We ran DFT (r2SCAN) on CrNiC (space group Pnma, #62) and found that its crystal density is 7.24 g cm⁻³, its formation energy ΔE$_{cp}$ relative to the most competing phases is 96 meV per atom, its crystal binding energy relative to isolated atoms is 5.16 eV atom⁻¹ and its DOS(E$_{F}$) is 0.47 per eV per atom.
When Co$_{2}$Ni (space group Fd$\bar{3}$m, #227) is calculated with DFT (r2SCAN), the crystal density is 8.63 g cm⁻³, the formation energy ΔE$_{cp}$ relative to the most competing phases is 233 meV per atom, the crystal binding energy relative to isolated atoms is 4.49 eV atom⁻¹ and the DOS(E$_{F}$) is 0.82 per eV per atom.